DFT results

1. luzonite Ga3AlAs4 (P-43m), Ni on Ga's site, an ordered alloy, in the growth that favours it most, with chemical potentials relative to the elements of -0.36 eV for Ni and -0.67 eV for Ga: r²SCAN with HSE06 band edges (remark: the defect may not keep this charge in a larger cell; not checked against measurements) formation energy with Fermi level at valence band top (charge +2) 2.43 eV
2. GaN(10$\bar{1}$0) with coadsorbed OH and H, one on each first-layer Ga and N atom, respectively, N atom (in C8H25HfN4; bonded to 2 C and Hf; one of 3 alike) of reacted Hf(NMe2)4 (split into C6H18HfN3 (on O) and C2H7N (with H from the slab, with no bond to the surface)), coverage 1.01 × 10¹⁴ cm⁻²: r²SCAN ΔSCF on r²SCAN+rVV10 geometries (remark: its lab check passed, but had no case like this; other products may be lower) core-level N 1s binding energy (from the vacuum level of the adsorbate-free surface, calibrated to one measured line) 401.57 eV, core-level N 1s binding-energy shift (relative to the substrate's own line) -0.60 eV, initial-state part of the N 1s shift (relative to the substrate's own line) -1.68 eV, final-state (screening) part of the N 1s shift (relative to the substrate's own line) 1.08 eV
3. gas-phase protolysis of the tin complex Sn(N(CH$_{3}$)$_{2}$)4 by N$_{2}$H$_{4}$ to give Sn(N(CH$_{3}$)$_{2}$)3(NH$_{2}$NH) + HN(CH$_{3}$)$_{2}$: ωB97X-D3(BJ) activation entropy at 298 K and 1 bar (from separated reactants, singlet path) -177.2 J/(mol K), zero-point contribution to the activation enthalpy (from separated reactants, singlet path) -1.6 kJ/mol
4. a-HfO$_{2}$ surface at a coverage of 6.7 OH/nm², band of the antisymmetric Hf-O stretch of OH bonded to two Hf (mixed with the bend of OH bonded to two Hf; the higher in wavenumber of 2 such; one mode per cell) at the reacting site before the step O-HfCl3* + H2O → O-HfCl2(OH)* + HCl (earlier: HfCl4 binds at O-H and loses Cl as HCl), supercell cross-section 1.2 nm²: r²SCAN+rVV10 (remark: one small patch, and a learned potential made the glass) mean length of the stretching bonds 2.086 Å, Cartesian force constant between the bond's two atoms (along the bond) 7.4 eV/Å²
5. a single Ni adatom at a B step (with a triangular microfacet) of Rh(111): transition-state theory on RPBE with PBEsol's prefactor (remark: the same calculation in r2SCAN+rVV10 missed its lab check on barriers; only a scale, as the barrier is under 3 kT) rate per path of hopping on the terrace (400 °C) 1.6e+11 s⁻¹
6. cyclo[CCHCHCHCHCH] adsorbed on Si-terminated tetragonal WSi2(112) precovered with 14.5 Si per nm², cell cross-section 1.24 nm^2: r²SCAN+rVV10//rev-vdW-DF2 (remark: the same calculation in rev-vdW-DF2 missed its lab check on clean surfaces; the surface itself rearranges; the layer rearranges into a lower form than its reference; the search may have missed a lower arrangement of the layer) formation energy (against CH4(g) and H2(g)) 6.28 eV, change in adsorption energy from the clean surface (positive if weaker) -0.19 eV
7. bixbyite indium(III) oxide, point defect P$_\text{O}$, charge +2, spin 1/2, about C1 symmetry, nucleus: O with 4 In at 2.13 to 2.24 Å, 3.55 Å from the atom with the most spin: DD-PBE0 on HSE06 geometries (remark: this charge is never the stable one) isotropic ¹⁷O hyperfine coupling a -10.8 MHz, axial ¹⁷O hyperfine coupling b (A∥ = a + 2b) -5.09 MHz, quadrupole coupling eQVzz/h of ¹⁷O 1.62 MHz, net spin on the atom (in its Voronoi cell) 0.033 electrons
8. t-phase ZrO$_{2}$ (space group P42/nmc) with 6.25 cation% Y and 6.25 cation% V, no applied stress, one SQS realization with cell contents Zr$_{28}$Y$_{2}$V$_{2}$O$_{64}$: r²SCAN+rVV10 effective coordination number of O 3.0, mean bond length of O 2.100 Å
9. zinc-blende-structure ZnS(110), clean, etch step HF(g) → F (on 1 Zn) + H (on 1 S), with the surface's Zn-S parted (HF splitting its H-F bond, starting over Zn and S), 1.22 nm^2 surface supercell: transition-state theory on rev-vdW-DF2//r²SCAN+rVV10 (remark: not checked against measurements) log10 of the rate of crossing the barrier in s⁻¹ (from the gas at 1 Torr, per free site, 25 °C) -1.7, log10 of the rate of crossing the barrier in s⁻¹ (from the gas at 1 Torr, per free site, 250 °C) 0.2, log10 of the rate of crossing the barrier in s⁻¹ (from the gas at 1 Torr, per free site, 600 °C) 1.3, log10 of the rate constant of crossing the barrier in s⁻¹ (from the adsorbed state, 25 °C) -0.2, log10 of the rate constant of crossing the barrier in s⁻¹ (from the adsorbed state, 250 °C) 5.3, log10 of the rate constant of crossing the barrier in s⁻¹ (from the adsorbed state, 600 °C) 8.2
10. aqueous conversion of [Cu(C10H8N2)(H2O)4]²⁺ (octahedral, doublet, ligand bound by 2 ring N) to [Cu(C10H8N2)(H2O)2]²⁺ (square planar, doublet, ligand bound by 2 ring N), balanced by liquid water; ligand, in any protonation state: 2,2′-bipyridine: r²SCAN-D4/SMD//B3LYP-D4 with no outer waters (remark: not checked against measurements) standard Gibbs energy change at 25 °C 21.8 kJ/mol
11. atomic Al adsorbed on Al/Rh-terminated RhAl(110) precovered with 5.9 Cl per nm², cell cross-section 1.01 nm^2: r²SCAN+rVV10//rev-vdW-DF2 (remark: the same calculation in rev-vdW-DF2 missed its lab check on clean surfaces; an adsorbed state may be short-lived) formation energy (against Al(s)) 0.12 eV, change in adsorption energy from the clean surface (positive if weaker) 0.68 eV
12. atomic Al adsorbed on Al-terminated θ-CuAl2(001) precovered with 8.2 F per nm², cell cross-section 1.83 nm^2: RPBE//rev-vdW-DF2 (remark: the same calculation in rev-vdW-DF2 missed its lab check on clean surfaces; the surface itself rearranges; may include a further rebuilding of the surface) formation energy (against Al(s)) 0.68 eV